First-principles data

With harmonic transition-state theory on r2SCAN+rVV10//rev-vdW-DF2, we obtain for Si2H6(ads) → SiH3SiH2(ads) + H(ads) on Mo(110) at a Br precoverage of 3.6 nm⁻² (1.12 nm² cell) (remark: the same calculation in rev-vdW-DF2 missed its lab check on clean surfaces' barriers; may be too fast, as any rise to the separated fragments isn't counted; a reactant or product has no intact minimum; further bonds break past the saddle) a log10 of the reaction probability per collision from the gas (300 °C, if the layer doesn't block it) of 0.0. Calculations on the decomposition of surface-bound N2H4 to surface-bound NH2NH and H on Ru(0001) with 2.0 coadsorbed CH2CHCHCH2 per nm² (1.02 nm² cell) with harmonic transition-state theory on optB88-vdW//rev-vdW-DF2 (remark: the same calculation in rev-vdW-DF2 missed its lab check on clean surfaces' barriers; any barrier to entering the layer is left out) yield a log10 of the reaction probability per collision from the gas (300 °C, if the layer doesn't block it) of 0.0. Calculations on HCOOH* → COOH* + H* on acac-precovered Rh(211) (1.7 acac/nm²) (1.78 nm² cell, acac: acetylacetonate) with harmonic transition-state theory on optB88-vdW//rev-vdW-DF2 (remark: the same calculation in rev-vdW-DF2 missed its lab check on clean surfaces' barriers; any barrier to entering the layer is left out; no saddle, as the path falls straight to the products) yield a log10 of the reaction probability per collision from the gas (300 °C, if the layer doesn't block it) of 0.0. With harmonic transition-state theory on optB88-vdW//rev-vdW-DF2, we obtain for the reaction Ir(C2H4)2(Cp)* → Ir(cyclo[CCHCHCHCH])(C2H4)2* + H* on Ir(211) precovered with 7.7 NH per nm² (1.82 nm² cell) (remark: the same calculation in rev-vdW-DF2 missed its lab check on clean surfaces' barriers; any barrier to entering the layer is left out; may be too fast, as any rise to the separated fragments isn't counted) a log10 of the reaction probability per collision from the gas (300 °C, if the layer doesn't block it) of -1.2. With harmonic transition-state theory on rev-vdW-DF2, we obtain for the reaction Al(CH3)2Cl* → Al(CH3)Cl* + CH3* on Al-terminated RuAl(100) precovered with 3.1 (Cp) per nm² (1.61 nm² cell) (remark: this method missed its lab check on clean surfaces' barriers; the saddle has no imaginary mode on a rigid slab; any barrier to entering the layer is left out; may be too fast, as any rise to the separated fragments isn't counted) a log10 of the reaction probability per collision from the gas (300 °C, if the layer doesn't block it) of -9.6. With harmonic transition-state theory on optB88-vdW//rev-vdW-DF2, we obtain for the splitting of surface-bound MoCl4 into adsorbed MoCl3 and one chlorine adatom on the silicon-terminated (110) face of Mo3Si precovered with 14.8 hydrogen atoms per square nanometer (1.35 nm² cell) (remark: the same calculation in rev-vdW-DF2 missed its lab check on clean surfaces' barriers; the saddle has no imaginary mode on a rigid slab; the layer rearranges into a higher form than its reference, and a lower one may exist; may be too fast, as any rise to the separated fragments isn't counted) a log10 of the reaction probability per collision from the gas (300 °C, if the layer doesn't block it) of 0.0. With harmonic transition-state theory on optB88-vdW//rev-vdW-DF2, we obtain for the reaction AlH(CH3)2* → Al(CH3)2* + H* on Al-terminated Al3Ti(110) precovered with 10.0 Cl per nm² (1.4 nm² cell) (remark: the same calculation in rev-vdW-DF2 missed its lab check on clean surfaces' barriers; the layer has a lower arrangement that the search missed; the barrier may be far too high, as the path may not begin at the reactant's lowest pose; the saddle has no imaginary mode on a rigid slab; the surface itself rearranges; may include a further rebuilding of the surface; any barrier to entering the layer is left out) a log10 of the reaction probability per collision from the gas (300 °C, if the layer doesn't block it) of 0.0.